DFT results

Task: estimate the HSE06 result for hexagonal Bi₂In₆Ni(10-10) in No. 189 (6.9 Å thick) (remark: doubtful: it includes the strain energy of another functional's geometry).
Answer: γ_surf 0.33 J/m^2

Task: estimate the r²SCAN result for aluminum substituting for gallium in trigonal Ga₆Ti₁₀N in No. 162 (16.7% Al doping).
Answer: density of electronic states g(E) within roughly 0.4 eV on either side of the Fermi level 0.859 states/eV per atom

Task: estimate the GGA-PBEsol result for the neutral aluminum vacancy in hexagonal AlTi₄C₂S in No. 187 (relative to the pure elements, supercell of 32 atoms).
Answer: energy of formation 3.00 eV

Task: estimate the rVV10 result for orthorhombic ReMo₃S₄Se₄ in No. 44.
Answer: density of electronic states g(E) within roughly 0.4 eV on either side of the Fermi level 0.261 states/eV per atom

Task: estimate the PET-OMat-S (machine-learned potential) result for tetragonal InV₂ in No. 139.
Answer: volume per atom 16.3 A^3/atom

Q: What does r2SCAN+SOC give for In4N2AsSb in Pmm2?
A: The density of electronic states g(E) within roughly 0.4 eV on either side of the Fermi level is 0.188 states/eV per atom.

Q: What does r²SCAN give for cubic ordered AlSb₀.₂₅P₀.₇₅ in No. 215 (remark: doubtful)?
A: The mean electronic dielectric constant ε∞ is 8.128 and the long-wavelength refractive index n∞ averaged over polarisation directions is 2.851.

Task: estimate the GGA-PBEsol result for tetragonal Pt₃Rh₂ in No. 139.
Answer: volume per atom 14.4 A^3/atom

Q: What does r²SCAN give for a neutral calcium antisite on the yttrium site in tetragonal PtYCa₂Sr in No. 123 (supercell of 30 atoms)?
A: The density of electronic states g(E) within roughly 0.4 eV on either side of the Fermi level is 0.750 states/eV per atom.

Task: estimate the PET-OMat-S (machine-learned potential) result for the (110) surface of CoNi2Cu2Al5 in P4mm (8.2 Å film).
Answer: γ_surf 1.37 J/m^2

Q: What does GGA-PBEsol give for tetragonal ordered W₀.₈₇₅Mo₀.₁₂₅ in No. 115?
A: The density of electronic states g(E) within roughly 0.4 eV on either side of the Fermi level is 0.469 states/eV per atom.

Q: What does GGA-PBEsol give for the neutral iodine vacancy (2-fold site) in monoclinic Zn₃PBrI₂ in No. 6 (relative to the pure elements, supercell of 28 atoms)?
A: The energy of formation is 3.04 eV.